With HSE06, we obtain for Lu2ScO2 (I4/mmm) a density of states within about 0.2 eV of the Fermi energy of 0.557 states/eV per atom.
With PBEsol, we obtain for NiH3 (Pm-3m) a density of states within about 0.2 eV of the Fermi energy of 0.215 states/eV per atom and a ⟨vF⟩ of 6.134 10⁵ m/s.
With r2SCAN, we obtain for tetragonal Ge2HfTa2 (P4/mbm) (+1% uniaxial deformation along [110]) a density of states within about 0.2 eV of the Fermi energy of 0.237 states/eV per atom, an energy difference ΔE with respect to the unstrained lattice of 1.364 meV/atom and a uniaxial tensile stress (negative in compression) of 2.466 GPa.
Calculations on orthorhombic CrNb5 (Cmmm) with optB88-vdW yield a density of states within about 0.2 eV of the Fermi energy of 1.301 states/eV per atom.
With vdW-DF2, we obtain for tetragonal Al2MgSiZn (I4mm) (+1% uniaxial deformation along [110]) a density of states within about 0.2 eV of the Fermi energy of 0.310 states/eV per atom.
Calculations on SrMg2Hg6 (Immm) with HSE03 yield a density of states within about 0.2 eV of the Fermi energy of 0.320 states/eV per atom.
With HSE06+D3(BJ), we obtain for 1T-SiTe2 (P-3m1) (remark: doubtful: the k-mesh, or the interpolation on it, may be too coarse) a density of states within about 0.2 eV of the Fermi energy of 0.314 states/eV per atom.
Calculations on monoclinic Ag4Au2NiPt (Pm) (under biaxial strain of +3% in the (001) plane, other dimensions fixed) with PBEsol yield a density of states within about 0.2 eV of the Fermi energy of 0.514 states/eV per atom, an energy difference ΔE with respect to the unstrained lattice of 28.69 meV/atom and a mean biaxial stress (tension positive) of 8.911 GPa.